Computed values

| crystal | space group | case | method | remark | result |
|---|---|---|---|---|---|
| ZnAl₃ | P6₃/mmc | - | PBEsol | - | electronic density of states near the Fermi level (within about 0.4 eV) 0.403 states/eV per atom; alloy formation energy referenced to the P63/mmc phases of aluminum and zinc 47.52 meV/atom |
| Ti5CN4 | I4/m | W substituting for Ti (next to 2 C and 4 N), 1 in 15 | PBE | - | electronic density of states near the Fermi level (within about 0.4 eV) 0.411 states/eV per atom |
| LiFe2ZnAs2 | Pmma | - | rVV10 | - | electronic density of states near the Fermi level (within about 0.4 eV) 0.583 states/eV per atom |
| Al₅NbTi₂ | Pmm2 | neutral Nb_Al defect (site 2 of 5), 32-atom cell | BLYP | - | electronic density of states near the Fermi level (within about 0.4 eV) 0.575 states/eV per atom |
| In₂FeS₄ | Fd3̄m | - | PBEsol | - | electronic density of states near the Fermi level (within about 0.4 eV) 0.389 states/eV per atom; spin polarization ratio near the Fermi energy -96.21 %; maximum atom-resolved spin moment 3.156 μB |
| C15 ZrZn2 | Fd-3m | neutral Zn vacancy, 24-atom cell | AM05 | doubtful | electronic density of states near the Fermi level (within about 0.4 eV) 0.979 states/eV per atom |
| MoW₂NbS₈ | P6̄m2 | - | r2SCAN+D3(BJ) | doubtful | electronic density of states near the Fermi level (within about 0.4 eV) 0.182 states/eV per atom |
| MoW₃Si₈ | P2/m | - | r²SCAN | - | electronic density of states near the Fermi level (within about 0.4 eV) 0.094 states/eV per atom |
| ZrHfCN | R3m | Pb_Zr defect, 25% Pb | PBEsol | - | electronic density of states near the Fermi level (within about 0.4 eV) 0.283 states/eV per atom |
| TaSi4C5 | P3m1 | Sb substituting for Si (site 1 of 4), 1 in 16 | PBEsol | doubtful: the average over energy may be far from the value at the Fermi level itself, and can even change the other way | electronic density of states near the Fermi level (within about 0.4 eV) 0.216 states/eV per atom |
| Nb2AlN3 | C2/m | S substituting for N (next to 3 Al and 3 Nb), 1 in 18 | PBE | - | electronic density of states near the Fermi level (within about 0.4 eV) 0.308 states/eV per atom |
| CsCl-type AlRu | - | neutral V_Ru defect, 32-atom cell | r²SCAN | - | electronic density of states near the Fermi level (within about 0.4 eV) 0.657 states/eV per atom |